Task: estimate the DFT-r2SCAN result for the (100) face of tetragonal Na$_{3}$BiO$_{4}$ (I$\bar{4}$2m) (slab thickness = 5.2 Å).
Answer: average distance from each atom to its closest neighbor 2.067 Å, geometric slab thickness excluding atomic radii 4.239 Å and minimum atomic pair distance r$_{min}$ 1.974 Å

Q: What does DFT-PBE give for the (110) face of cubic AgCuNiSn (F$\bar{4}$3m) (slab thickness = 8.9 Å)?
A: The average distance from each atom to its closest neighbor is 2.631 Å, the geometric slab thickness excluding atomic radii is 7.469 Å and the minimum atomic pair distance r$_{min}$ is 2.575 Å.